CaGa2S4 (calcium thiogallate) in P2_1/c / r2SCAN / hole mass 8° off the a-axis 1.9 mₑ / effective hole mass along a direction tilted 8° from the normal to the a–b plane 2.6 mₑ
ZnIn2SnSb4 in I-42m / r2SCAN+rVV10 / m_h* (ab plane) 0.30 mₑ / c-axis hole effective mass 0.31 mₑ
ZnIn2CrCl6 in Cm / r2SCAN+U+rVV10 / hole effective mass along b 19 mₑ / hole mass 6° off the a-axis 30 mₑ
Cu2ZrTeS2 in C2/m / r2SCAN / hole effective mass along b 0.24 mₑ / hole mass 4° off the a-axis 1.6 mₑ / effective hole mass along a direction tilted 4° from the normal to the a–b plane 9.8 mₑ
K3Nb2AsSe11 in Cc / r2SCAN+rVV10 / m_h* along [10−1] 3.5 mₑ / hole effective mass along b 12 mₑ / effective mass of holes in a direction inclined at 22° to [101] 15 mₑ
Al2SiTe in I-42d / r2SCAN+rVV10 / m_h* (ab plane) 0.38 mₑ / c-axis hole effective mass 0.55 mₑ
CsTlOsCl6 in C2 / r2SCAN+rVV10 / hole effective mass along the a axis 1.5 mₑ
Pm2TbIn3Se6 in C2/m / r2SCAN+rVV10 / out-of-plane hole effective mass (⊥ ab) 0.14 mₑ / hole effective mass along the a axis 0.34 mₑ / hole effective mass along b 0.34 mₑ
Ag2PbSiF8 in P2/m / r2SCAN / hole effective mass along b 7.4 mₑ / hole effective mass at 7 degrees from the crystallographic c direction 15 mₑ
Li4Tm3YS8 in R-3m / r2SCAN / m_h* (ab plane) 2.1 mₑ / c-axis hole effective mass 0.46 mₑ
Na2ZnAsH in P21/m / r2SCAN / hole effective mass along b 0.15 mₑ / hole effective mass at 2 degrees from the crystallographic c direction 3.4 mₑ / effective mass of holes at 2° to the bc-plane normal 20 mₑ
FeAsP in Pmn2_1 / r2SCAN / hole effective mass along b 1.7 mₑ / c-axis hole effective mass 1.8 mₑ / hole effective mass along the a axis 2.6 mₑ